Sr3Zn2P4 (space group No. 12) | HSE06 + spin-orbit coupling | undoped conductivity over relaxation time (best conducting, 300 K) 0.023 ×10¹⁸ per Ω m s | undoped conductivity over relaxation time (best conducting, 600 K) 0.75 ×10¹⁸ per Ω m s | undoped conductivity over relaxation time (best conducting, 900 K) 2.8 ×10¹⁸ per Ω m s | undoped conductivity over relaxation time (second, 300 K) 0.022 ×10¹⁸ per Ω m s | undoped conductivity over relaxation time (second, 600 K) 0.69 ×10¹⁸ per Ω m s | undoped conductivity over relaxation time (second, 900 K) 2.7 ×10¹⁸ per Ω m s